{"compound": "KLiGe₄Si₂P₆", "space_group": "Pm, #6", "method": "r2SCAN", "magnetic moment per atom [μB/atom]": 0.00}
{"compound": "Ru2GaAs", "space_group": "P21", "system": "(100) surface", "method": "r2SCAN", "r2SCAN energy change on adsorption of CH₄ without dissociation [eV]": -0.25}
{"compound": "BaLa2Te4", "space_group": "I-42d", "system": "(310) surface", "method": "r²SCAN+rVV10", "surface formation energy [J/m²]": 0.68}
{"compound": "HfW7", "space_group": "Im-3m", "method": "r2SCAN", "mean atomic volume [Å^3/atom]": 16.3}
{"compound": "MgBe10C4N2", "space_group": "R-3m", "method": "r2SCAN", "compression modulus [GPa]": 201}
{"compound": "AgAsSe2", "space_group": "C2/c", "method": "r²SCAN+rVV10", "compression modulus [GPa]": 28}
{"compound": "Ga₂Ge₂O₇", "space_group": "C2/c, #15", "method": "r2SCAN", "elastic shear modulus [GPa]": 55, "E-modulus [GPa]": 141}
{"compound": "K₃BiO", "space_group": "C2/m, #12", "method": "G₀W₀@r²SCAN (with r²SCAN's spin-orbit coupling added)", "theoretical smallest direct gap from G0W0 with spin-orbit coupling [eV]": 1.08, "theoretical G0W0+SOC direct–fundamental gap difference [eV]": 0.08}